First-principles data

Within HSE06 ΔSCF on r2SCAN+rVV10 geometries, a surface O atom (bonded to H and Hf, and to Si of the adsorbate; donating an H bond to O; 0.1 Å below the adsorbate-free surface's top heavy atom) beside intact adsorbed SiBr4 on (-111)-oriented monoclinic HfO<sub>2</sub> after surface hydroxylation (2.3 × 10¹⁴ terminal and 2.3 × 10¹⁴ bridging OH groups/cm²) (coverage = 0.76/nm2) (remark: its lab check passed, but had no case like this; partly dissociated, with a bond stretched by over 18%; at best metastable, as a reacted form is lower) is found to have a binding energy E<sub>b</sub> of the oxygen 1s level with respect to the vacuum level of the surface without adsorbates (calibrated to one measured line) of 537.09 eV and a ΔBE(O 1s) vs. the substrate peak of 1.90 eV.
A surface O atom (bonded to H and Si, and to Ga of the adsorbate; 0.1 Å above the adsorbate-free surface's top heavy atom) beside intact adsorbed GaMe2(OiPr) on hydroxylated α-cristobalite SiO<sub>2</sub>(101) (single silanols, 4.9 OH/nm²) (coverage = 0.61/nm2) was studied in r2SCAN ΔSCF on r2SCAN+rVV10 geometries (remark: its lab check passed, but had no case like this), where its binding energy E<sub>b</sub> of the oxygen 1s level with respect to the vacuum level of the surface without adsorbates (calibrated to one measured line) equals 539.44 eV, its ΔBE(O 1s) vs. the substrate peak equals 1.47 eV, its initial-state contribution to the O 1s core-level shift relative to the substrate peak equals 1.28 eV and its O 1s XPS shift due to final-state effects, measured from the substrate's own peak equals 0.19 eV.
A surface O atom (bonded to H and 2 Zr; donating an H bond to Cl; 0.2 Å below the adsorbate-free surface's top heavy atom) beside the adsorbed product of the step O-H* + TaCl5 → O-TaCl4* + HCl on hydroxylated m-ZrO<sub>2</sub>(-111) at a bridging OH coverage of 4.5 nm⁻² (coverage = 0.75/nm2) was studied in r2SCAN ΔSCF on r2SCAN+rVV10 geometries (remark: its lab check passed, but had no case like this; the product may have lower forms), where its binding energy E<sub>b</sub> of the oxygen 1s level with respect to the vacuum level of the surface without adsorbates (calibrated to one measured line) equals 535.57 eV, its ΔBE(O 1s) vs. the substrate peak equals 0.91 eV, its initial-state contribution to the O 1s core-level shift relative to the substrate peak equals 0.04 eV and its O 1s XPS shift due to final-state effects, measured from the substrate's own peak equals 0.87 eV.
An O atom (bonded to C and Hf; O-C 1.42 Å, O-Hf 1.94 Å) of intact adsorbed Hf(OtBu)4 on amorphous Al2O3 with 7.2 OH per nm² (coverage 0.45 per nm²) was studied in r2SCAN ΔSCF on r2SCAN+rVV10 geometries (remark: its lab check passed, but had no case like this; one small patch, and a learned potential made the glass; the surface is metastable, as it has a lower form; partly dissociated, with a bond stretched by over 18%; a bond of the surface opens), where its binding energy E<sub>b</sub> of the oxygen 1s level with respect to the vacuum level of the surface without adsorbates (calibrated to one measured line) equals 535.98 eV, its ΔBE(O 1s) vs. the substrate peak equals -0.05 eV, its initial-state contribution to the O 1s core-level shift relative to the substrate peak equals 0.17 eV and its O 1s XPS shift due to final-state effects, measured from the substrate's own peak equals -0.22 eV.
Within PBEsol ΔSCF on r2SCAN+rVV10 geometries, a surface O atom (bonded to 3 La, and to Al of the adsorbate; 0.8 Å below the adsorbate-free surface's top heavy atom) beside the adsorbed product of the step O-AlEt2* + H2O → O-AlEt(OH)* + C2H6 (earlier: AlEt3 monomer binds at O-H and loses Et as C2H6) on hydroxyl-terminated hexagonal La<sub>2</sub>O<sub>3</sub>(0001) with a surface OH density of 10.0 nm⁻² (coverage = 0.83/nm2) (remark: its lab check passed, but had no case like this; one of several forms of this termination; the surface is metastable, as it has a lower form; the product may have lower forms; a little less sure, as it converged slowly) is found to have a binding energy E<sub>b</sub> of the oxygen 1s level with respect to the vacuum level of the surface without adsorbates (calibrated to one measured line) of 533.04 eV.